Calculated properties

gaseous SiF2(OEt), name: ethoxodifluorosilicon | binary-encounter-Bethe (BEB) theory on G0W0 levels//ωB97X-D3(BJ) (remark: not checked against measurements) | energy of the electron-impact ionisation cross-section maximum: 90 eV
B2Nb in #191, substitutional manganese on the niobium site | r²SCAN (remark: not checked against measurements; the ideal crystal is unstable in this method) | defect formation energy of dissolved Mn, chemical potentials fixed by bulk Mn and bulk Nb: 1.14 eV
β-Si3N4(0001) surface with 6.0 F atoms and 6.0 NH groups per nm², etch step H(g) → H (on the site's own Si), with the surface's N-Si parted (the first reaction of H• near the Si-N back bond (to *NH) of (*N)2(*NH)SiF), computational cell spanning 1.50 nm² in the surface plane | HSE06-D3(BJ)//r²SCAN+rVV10 with a CCSD(T) cluster correction (remark: not checked against measurements) | initial-state adsorption energy E_ad (negative for binding): -0.02 eV | product energy relative to the separated reactants: 1.40 eV
S-substituted In2O3 (Ia-3, 1.04% of O atoms replaced, dopant density 4.8×10²⁰ cm⁻³), periodically doped with neutral impurities, r2SCAN cell parameters from before doping, excluding SOC | LAK on r²SCAN geometries (remark: not checked against measurements) | computed E_g (undoped host): 1.917 eV
cubic In2O3, pair made of substitutional hafnium on the indium site and substitutional zinc on the indium site, charge state 0, In site with 6 O neighbours at 2.13–2.23 Å and In site with 6 O neighbours at 2.18 Å | r²SCAN | Bader charge of one O atom 3.5 Å from the defect center: -1.28 e | Bader charge of one O atom 3.6 Å from the defect center: -1.28 e | Bader charge of one O atom 3.7 Å from the defect center: -1.33 e | ⟨q_Bader⟩ over 2 In atoms at 4.3 Å from the defect centre: 1.93 e | Bader charge of one In atom 4.9 Å from the defect center: 1.93 e
sinoite (N2OSi2), substitutional chromium on the silicon site, total magnetization (μB): 2 for q = 0, 3 for q = -1 | HISS (remark: such values missed their lab check) | full width at half maximum of the emission band at 0 K for electron capture at charge 0: 0.65 eV | free-to-bound emission linewidth at 0 K (hole capture in charge state -1): 0.65 eV
amorphous In-Ga-O with In:Ga = 1:1, O atom (bonded to 3 In; 2.95 Å from the defect) at an O vacancy holding two H (charge +2; as one H on metal and a hydroxyl; the missing O was bonded to 2 In and 2 Ga; nearest metals Ga at 2.0 Å, In at 2.3 Å, Ga at 2.3 Å, In at 3.0 Å and In at 3.3 Å) | r²SCAN (remark: not checked against measurements; a learned potential made the glass; without the cell's charged background, about 0.2 eV higher per unit of positive charge; with the core hole its sign may differ) | initial-state O 1s core-level shift (CLS) from the mean O binding energy in the defect-free film: -0.36 eV | O 1s binding energy shift in the initial-state approximation, relative to the same atom without the defect: -0.01 eV
Al(CH3CH(CH2)CH3)2(Me-amd)* → Al(CH3CH(CH2)CH3)2* + Me-amd* on the Al/Ru-terminated RuAl(110) surface, Me-amd: N,N'-dimethylacetamidinate | harmonic transition-state theory on RPBE//rev-vdW-DF2 (remark: the reactant is unbound in this method, so this means little) | log10(k_f/s⁻¹) at 200 °C: 11.8 | log10(k_f/s⁻¹) at 300 °C: 12.2 | log10(k_f/s⁻¹) at 400 °C: 12.5
amorphous Ga-Zn-O with Ga:Zn = 5:1, O atom (bonded to 3 Ga; to 2 Ga and 1 Zn without the defect; 2.82 Å from the defect) at an O vacancy holding one H (charge +1; as H on metal; the missing O was bonded to 3 Ga and 1 Zn; nearest metals Ga at 1.7 Å, Ga at 2.1 Å, Ga at 2.3 Å, Zn at 2.8 Å and Ga at 3.5 Å) | HSE06 on r²SCAN geometries (remark: such values missed their lab check; a learned potential made the glass) | ¹⁷O quadrupole coupling constant (C_Q): 5.14 MHz
reaction SiH4* → SiH3* + H* on Si-terminated NiSi2(111) precovered with 1.7 PF3 per nm², 1.15 nm² of surface per periodic cell | RPBE//rev-vdW-DF2 (remark: the reactant is unbound in this method, so this means little) | forward activation barrier from the adsorbed reactant: 0.87 eV
ZrO2 in the polar orthorhombic Pca2_1 structure with N substituted on 1.56% and F on 1.56% of the anion sites, crossing pathway (O through the cation planes, via Pbcm), uniform ferroelectric switching in a Zr32O62NF supercell at zero stress | r²SCAN (remark: the same calculation in r2SCAN+rVV10 missed its lab check; real films switch at far lower fields) | forward intrinsic coercive field (maximum-slope estimate from the switching path): 14.8 MV/cm | intrinsic coercive field from the maximum slope of the switching path, backward: 14.6 MV/cm
glassy Ga2O3, O atom (bonded to 3 Ga at 1.86 to 2.03 Å), no defects, quench #6 | r²SCAN with semicore states (remark: such values missed their lab check; a learned potential made the glass) | ¹⁷O quadrupole coupling constant (C_Q): 4.04 MHz